DFT results

A (010) slab of Cs2Cu2SSe (Amm2, No. 38) (8.0 Å thick film) was studied in HSE12s, where its CBM depth below vacuum equals 2.25 eV.